formula, space group, theory, result
NiPtAl14, Cmmm, DFT (PBEsol), average bond length from Pt to its 12 closest atoms 2.754 Å
Pt5PdFe2, No. 69, DFT (PBE), average bond length from Pt to its 12 closest atoms 2.762 Å
NiPtPdAu, Cm, DFT (PBE), average bond length from Pt to its 12 closest atoms 2.790 Å; average bond length from Ni to its 12 closest atoms 2.767 Å
PtNiCoFe, No. 44, DFT (PBEsol), average bond length from Pt to its 12 closest atoms 2.595 Å